Calculated properties

r2SCAN run on tetrarooseveltite (bismuth orthoarsenate) (remark: without LO-TO splitting) finished: top optical phonon = 809 cm-1
r2SCAN+SOC run on Ti₅Ge [Cmmm, orthorhombic] finished: energy of formation = -0.28 eV/atom
PBEsol run on ordered Sn₀.₂₅Si₀.₇₅ [R3̄m, rhombohedral], +3% biaxial strain in the (0001) plane, other dimensions held (remark: without LO-TO splitting) finished: top optical phonon = 455 cm-1
LDA run on TaNO [I4₁md, tetragonal], +1.5% biaxial strain in the (001) plane finished: mean electronic relative permittivity = 7.801, long-wavelength refractive index (mean over directions) = 2.793, birefringence (extraordinary less ordinary index) = -0.160